Computed values

Compound & Space group & System & Functional & E_form [eV] \\
\hline
CrRu₃ & Imm2 & neutral Cr vacancy (VCr), 36-atom cell, Cr-rich & DFT (r2SCAN) & 1.99 \\